Compound, Space group, System, Functional, Remark, Result, measured
Ni2Zn2Ge, -, "(10-10) film, approximately 14 Å thick, indexed in the ordered unit cell, with Co on the outermost Ni sites", HSE, -, computed energy gap 0.00 eV, -
Ge-III, -, "substitutional Co dopant (site 1 of 2), sublattice concentration 1/48", GGA-PBEsol, -, substitution energy E_sub 1.62 eV, -
Ta2WN3, P-6m2, "(11-20) slab, film thickness 8.7 Å", EV93, -, workfunction 4.11 eV, -
LiSrHTa2O7, Ama2, "substitutional Ru impurity at the Ta site (6-fold site), with 25% ruthenium", TASK, -, total spin magnetic moment of the cell 3.001 Bohr magnetons, -
Ta2CN, P-6m2, "Ti substituting for Ta (site 1 of 4), 4.17% Ti", HSE, -, N(E) within ~0.4 eV of E_F 0.432 states/eV per atom, -
Rb3FeO3, C2/m, "substitutional Co impurity at the Fe site, sublattice concentration 1/6", DFT-LDA, -, total spin magnetic moment of the cell 1 Bohr magnetons; maximum site-projected spin moment 3.828 Bohr magnetons, -
TiS2, I41/amd, "substitutional Pd impurity at the Ti site, sublattice concentration 1/8", LC-ωPBE, -, computed widest gap in the density of states around E_F 4.990 eV; computed electronic gap between occupied and empty levels 4.990 eV, "undoped TiS2 (C6, P-3m1): optical gap 0.7 eV (298 K, Ti1+xS2, x near 0)"
Ba2Pt4InSn, P-3m1, "neutral antisite Sn on the Pt sublattice (next to 3 Pt and 3 Sn), 32 atoms per supercell", GGA-PBEsol, -, N(E) within ~0.4 eV of E_F 0.440 states/eV per atom, -
NiVO4, C2/c, -, EV93, -, maximum site-projected spin moment 0.785 Bohr magnetons, -
akimotoite (MgSiO3), R-3, "substitutional Ru impurity at the Si site, sublattice concentration 1/14", DD-r2SCANH, -, computed electronic gap between occupied and empty levels 4.703 eV; total spin magnetic moment of the cell 2 Bohr magnetons; maximum site-projected spin moment 1.674 Bohr magnetons, -
tetragonal YNbO4, -, -, MACE-MPA-0 (machine-learned potential), -, heat of formation -3.27 eV atom⁻¹, -
TaMoReS6, Cm, "sheet, 2 layers thick", HSE06+D3, -, average nearest-neighbor distance 2.383 Å; distance between the outermost atomic planes 9.480 Å; average interlayer distance d 6.326 Å, -
MgScTiS4, Imma, "substitutional Hf impurity at the Ti site, sublattice concentration 1/4", MS-PBEl, doubtful: it includes the strain energy of another functional's geometry, substitution energy E_sub -0.61 eV, -
YIr4Ga6, I-42m, "(001) surface, 4.6 Å film", GGA-PBEsol, -, E_surf 1.77 J/m², -
LaAsP, P21/c, -, PET-OMAD-S (machine-learned potential), -, heat of formation -1.04 eV atom⁻¹, -
Sc2HfIr2, P-3m1, "(11-20) slab, film thickness 8.9 Å", GGA-PBEsol, -, workfunction 3.84 eV, -